{"compound": "the reaction CH3CH(CH)NCHCH* → CH3C(CH)NCHCH* + H* on Ni/Si-terminated NiSi(010) (axes b < a < c)", "method": "RPBE//rev-vdW-DF2", "remark": "not checked against measurements", "ΔrE for separately adsorbed species [eV]": -0.30}
{"compound": "oxidative addition (OA) reaction between gaseous Ru(dmbd)(CO)2 and SiH2Cl2 that produces gaseous Ru(SiH2Cl)(dmbd)Cl(CO)2", "system": "dmbd: 2,3-dimethylbutadiene", "method": "transition-state theory with Eckart tunneling on PW6B95-D3(BJ)//ωB97X-D3(BJ)", "remark": "the same calculation in ωB97M-V missed its lab check on rates; part of the path wasn't followed, so the barrier may be higher; overstated, as the saddle lies below the reactants; may be far slower at low pressure", "log10(k∞/cm³ molecule⁻¹ s⁻¹) at 100 °C": -15.6, "log10(k∞/cm³ molecule⁻¹ s⁻¹) at 200 °C": -15.7, "log10(k∞/cm³ molecule⁻¹ s⁻¹) at 300 °C": -15.8, "log10(k∞/cm³ molecule⁻¹ s⁻¹) at 400 °C": -15.8}
{"compound": "amorphous In-Ga oxide (In:Ga = 2:1)", "system": "O atom (bonded to 2 In and 2 Ga; 3.41 Å from the defect) at an O vacancy holding one H (charge +1; as H on metal; the missing O was bonded to 2 In and 1 Ga; nearest metals In at 2.0 Å, In at 2.1 Å, Ga at 2.8 Å, In at 3.1 Å and Ga at 3.2 Å)", "method": "HSE06 on r2SCAN geometries", "remark": "such values missed their lab check; a learned potential made the glass; includes a lasting rearrangement of the glass; the sign means little, as η is near 1", "oxygen-17 quadrupolar coupling C_Q [MHz]": 2.24}
{"compound": "O in place of one N atom in the top plane of the TiN(100) surface", "method": "rev-vdW-DF2", "remark": "this method missed its lab check on pure metals", "substitution energy (O taken from gaseous H2O minus H2, N returned to gaseous NH3 minus 3/2 H2) [eV]": -0.59}